Simulation summary

HSE06@PBE run on NaLiNb2O6 (R3), neutral Li-on-Na antisite, 40-atom cell finished: calculated largest E_g near the Fermi energy = 5.123 eV, calculated E_LUMO − E_HOMO = 5.123 eV
DFT-PBE run on SrNi2Ge2 (I4/mmm), (100) surface, 4.2 Å film finished: surface energy = 0.9 J m-2
DFT-PBEsol run on WSiC2 (P3m1) finished: density of states within about 0.4 eV of the Fermi energy = 0.339 states/eV per atom
DFT-PBE run on ordered Hf0.5Zr0.5GeO4 (I-4, No. 82), neutral Ge vacancy defect (v_Ge) (site 1 of 2), 24-atom cell finished: average outward breathing displacement of the defect's nearest neighbours = 0.185 Å, largest displacement of a host atom = 0.200 Å